When CuIr2Zn (P4mm, no. 99) is calculated with DFT (r2SCAN), the density of states within about 0.4 eV of the Fermi level is 0.690 states/eV per atom. When a neutral Hf-on-Mg antisite in MgHfNi4 (F-43m) (24-atom cell) is calculated with DFT (LDA), the density of states within about 0.4 eV of the Fermi level is 0.757 states/eV per atom. When a Pd-for-Pt substitution (next to 4 Mo and 8 W) in ordered W1.5Mo1.5Pt (P4mm, no. 99) (1-in-8 replacement) is calculated with DFT-PBEsol, the density of states within about 0.4 eV of the Fermi level is 0.809 states/eV per atom. We ran DFT-PBEsol on a Si-for-Ga substitution (site 3 of 6) in AsGa3N2 (P3m1, no. 156) (1-in-18 replacement) and found that its density of states within about 0.4 eV of the Fermi level is 0.212 states/eV per atom.